crystal  space group  system  theory  remark  calculated band gap [eV]  experiment
Sc4PdGa3  P4/mmm  (110) surface, 11.7 Å film  r2SCAN+SOC  -  0.00  -
LiTiFePt  No. 216  (110) face, 6.2 Å film  LDA  -  0.00  -
GaSeF  Pnnm  sheet, 1 layer  GW (G₀W₀@r2SCAN)  -  5.62  -
BaZrIr  No. 129  (100) face, 14.0 Å film  HSE  -  0.00  -
Ba$_{2}$Mg$_{3}$Pt$_{2}$  No. 12  -  GGA-PBEsol  -  0.00  -
Ti2IrGe2  P4/mnc  (100) surface, 12.8 Å film  HSE  -  0.00  -
FeRh2Al3  P4/mmm  -  HSE  -  0.00  -
Pb3SSeTe  C2/m  (100) surface, 19.5 Å film  r²SCAN  -  0.72  -
Y4ScSb5  -  (100) film, about 14 Å thick ({310} on the underlying cubic axes), with Dy for the outermost Y  GGA-PBEsol  -  0.00  -
AsP$_{5}$Te$_{6}$  No. 8  -  HSE12s  -  0.00  -
BaZnGa  P63/mmc  -  HSE  -  0.00  -
Mn$_{3}$Cu$_{4}$Ge$_{2}$  -  (10$\bar{1}$0)-oriented film, about 12 Å thick (on the ordered crystal's own axes), with Ni for the outermost Cu  HSE  -  0.00  -
K2SCl6  Fm-3m  -  HSE  -  2.92  -
Mg$_{2}$AuAg  No. 225  (110) face, 6.9 Å film  HSEsol  -  0.00  -
ZnO  No. 62  -  HSEsol  -  2.44  ZnO (P63mc): band gap = 3.34 eV
Ga$_{2}$AlAsSe$_{3}$  No. 8  (010) face, 5.8 Å film  MGGAC  doubtful: the cell's symmetry or starting geometry may have kept it from a lower structure  1.12  -